Computed values

Ti₆TaSnO in No. 31, (014) surface / r²SCAN / surface energy 1.9 J/m²